When the initial uptake of MoO2Cl2 after the inhibitor 3-hexyne (100 Pa; a layer with a one-molecule gap in each cell wherever it stays) on clean Co(0001) compared with amorphous HfO2 with an OH density of 6.7 nm⁻² (precursor pressure of 10 Pa) is calculated with transition-state theory on rev-vdW-DF2//r²SCAN+rVV10 (no better than guessing on published processes) (remark: this method missed its lab check on sticking probabilities; first steps on ideal surfaces, not a film's selectivity; one patch of a glass that a learned potential made; the limits are for a further step that takes 1 s or no time; this approach missed its lab check on selectivity; uptake on Co(0001) may be too high), the lower bound on log10(r_uptake on Co(0001) / r_uptake on HfO2) at 550 °C is -3.1 and the maximum log10 ratio of uptake rates, Co(0001) over HfO2, at 550 °C (upper bound) is 0.4.